Calculated properties

Hg4CdSTe4(100) surface (Imm2, #44) (4.5 Å thick film) was studied in GAM, where its electron affinity equals 3.70 eV.
The (11-20) surface of RbMgSbBr6 (P312) (7.1 Å film) was studied in SOGGA, where its electron affinity equals 3.60 eV.
ordered Cs0.2Rb0.8Br(110) surface (I4/mmm, #139) (13.9 Å thick film) was studied in PBEsol, where its electron affinity equals 1.56 eV.
The (010) surface of PbSnS2 (C2/m) (10.3 Å film) was studied in HISS, where its electron affinity equals 4.13 eV.
Within HISS, BiAlSr2O6(100) surface (I4/m, #87) (8.3 Å thick film) is found to have an electron affinity of 4.84 eV.
NiAs-type BaO(11-20) surface (P63/mmc, #194) (15.0 Å thick film) was studied in PBEsol, where its electron affinity equals 0.84 eV. Experimentally, BaO (Fm-3m) has an electron affinity of 0.6 eV (approximate, oxide cathode, photoemission and absorption thresholds).
RhBa3C3N3(0001) surface (P63/m, #176) (11.5 Å thick film) was studied in HSE06, where its electron affinity equals 1.65 eV.
AuScBaTe3(001) surface (P21/m, #11) (9.6 Å thick film) was studied in LDA, where its electron affinity equals 4.31 eV.
TiCaF6(010) surface (C2/m, #12) (11.6 Å thick film) was studied in r2SCAN, where its electron affinity equals 4.83 eV.
The (11-20) surface of Ca3N2 (P-3m1) (9.6 Å film) was studied in HSEsol, where its electron affinity equals 1.94 eV.
A freestanding sheet of AuI (C2/m, #12) (4-layer) was studied in MS0, where its electron affinity equals 3.53 eV.
CdPb2SeTe2(110) surface (C2/m, #12) (12.5 Å thick film) was studied in WC, where its electron affinity equals 3.74 eV.
The (001) surface of ScAsSe (Pnma) (18.1 Å film) was studied in PBEsol, where its electron affinity equals 4.30 eV.
A freestanding sheet of IrMnCl6 (C2, #5) (layer number N = 1) was studied in LDA, where its electron affinity equals 6.22 eV.
Within mBEEF, the (100) surface of α-TeO2 (P41212) (9.7 Å film) is found to have an electron affinity of 2.97 eV.
Within r2SCAN, HgCd2SSe2(010) surface (Cmc21, #36) (11.0 Å thick film) is found to have an electron affinity of 4.62 eV.
ordered Sn0.25Ge0.75(010) surface (Imm2, #44) (H-passivated thin film, t = 6.8 Å) was studied in r²SCAN+D3(BJ), where its electron affinity equals 4.17 eV.
Within LDA, In3SbS6(010) surface (P21/m, #11) (3.8 Å thick film) is found to have an electron affinity of 4.30 eV.
ZnCu2Sr2O2Se2(100) surface (I4/mmm, #139) (8.1 Å thick film) was studied in HSE06, where its electron affinity equals 2.98 eV.
Within HSEsol, ordered Ge0.5Si0.5O2(010) surface (Cmmm, #65) (6.1 Å thick film) is found to have an electron affinity of 4.70 eV.
Within HISS, Zn4HgSeTe4(010) surface (Cm, #8) (6.4 Å thick film) is found to have an electron affinity of 3.35 eV.
WYN3(100) surface (Ama2, #40) (5.6 Å thick film) was studied in HSE06, where its electron affinity equals 2.19 eV.
Within EV93, YLaO4(010) surface (Cm, #8) (5.9 Å thick film) is found to have an electron affinity of 1.37 eV.
Within TPSS, Al5PAsSb3(11-20) surface (R3m, #160) (8.4 Å thick film) is found to have an electron affinity of 4.16 eV.
PbCs2F2Cl2(100) surface (I4/mmm, #139) (9.7 Å thick film) was studied in r²SCAN+SOC, where its electron affinity equals 1.88 eV.
IrSbP(010) surface (P21/c, #14) (6.2 Å thick film) was studied in HSE06, where its electron affinity equals 4.41 eV.
The (11-20) surface of Ga2AlBAs4 (R3m) (3.9 Å film) was studied in PBEsol, where its electron affinity equals 3.89 eV.
ordered In0.8Al0.2As(100) surface (I-4, #82) (9.5 Å thick film) was studied in r2SCAN, where its electron affinity equals 3.75 eV.
Within HSE06, a (100) surface slab of Na3H2I (~9 Å thick, indexed on the ordered crystal's axes, outermost Na replaced by Ag) is found to have an electron affinity of 2.89 eV.
The neutral V_{Cl} defect in a sheet of CoFCl (cell size N_atoms = 36) was studied in r2SCAN (remark: doubtful: the cell isn't fully relaxed), where its electron affinity equals 4.97 eV.
Within r2SCAN, the (010) surface of Y4SnTe4 (C2/m) (8.6 Å film) is found to have an electron affinity of 3.77 eV.
Pd6Ba2SiAs(10-10) surface (R-3m, #166) (7.7 Å thick film) was studied in HSE06, where its electron affinity equals 3.26 eV.